crystal & symmetry & functional & result \\
\hline
monoclinic NpCs$_2$O$_2$F$_4$ & C2/m, monoclinic & r2SCAN & electron mass (along b) 16 m_e \\
monoclinic Sn$_7$Pd$_4$La$_3$ & C2/m, monoclinic & r2SCAN & shear modulus 29.7 GPa; Young's modulus 79.7 GPa; Poisson ratio 0.34; density 8.38 g/cm³; hydrostatic bulk modulus 82.8 GPa; universal anisotropy index 0.38 \\